Computed values

[LAK] ScOs₃B₄ (space group Cmcm), r²SCAN geometry, a < c < b setting: G/A (ballistic) across (111) = 0.288 ×10¹⁵ S/m²
[r²SCAN] LaRu₂Al₂B (space group P4/mmm), r2SCAN lattice parameters and atomic positions: G/A (ballistic) across (001) = 0.341 ×10¹⁵ S/m², G/A (ballistic) across (100) = 0.283 ×10¹⁵ S/m², G/A (ballistic) across (110) = 0.272 ×10¹⁵ S/m², G/A (ballistic) across (101) = 0.321 ×10¹⁵ S/m², G/A (ballistic) across (111) = 0.301 ×10¹⁵ S/m²
[GGA-PBEsol] A15 Nb3Si (space group Pm-3n), r2SCAN structure (remark: the lattice has imaginary phonons at 295 K in one or more functionals): G/A (ballistic) across (001) = 0.766 ×10¹⁵ S/m², G/A (ballistic) across (110) = 0.817 ×10¹⁵ S/m², G/A (ballistic) across (111) = 0.840 ×10¹⁵ S/m²
[HSE] orthorhombic Ta₂NiSe₅, r²SCAN geometry, a < b < c setting (remark: without dispersion, so weakly bound layers or chains may lie too far apart; its Fermi surface is small, so slight doping could change this greatly): G/A (ballistic) across (001) = 0.0176 ×10¹⁵ S/m², G/A (ballistic) across (100) = 0.0734 ×10¹⁵ S/m², G/A (ballistic) across (010) = 0.0113 ×10¹⁵ S/m², G/A (ballistic) across (110) = 0.0711 ×10¹⁵ S/m², G/A (ballistic) across (101) = 0.0717 ×10¹⁵ S/m², G/A (ballistic) across (011) = 0.0155 ×10¹⁵ S/m²